{"formula": "diamond cubic Si", "sg": "Fd-3m", "case": "Au on Si's site, charge +1, spin 1, about Cs symmetry, nucleus: Si with 3 Si at 2.34 to 2.35 Å and 1 Au at 2.44 Å, 2.44 Å from the atom with the most spin", "xc": "DD-PBE0 on HSE06 geometries", "remark": "the ground state is unsure; the isotropic part lacks core polarization", "isotropic part of the ²⁹Si hyperfine tensor [MHz]": -36.6, "silicon-29 dipolar hyperfine coupling constant (A∥ − A_iso)/2 [MHz]": -15.2}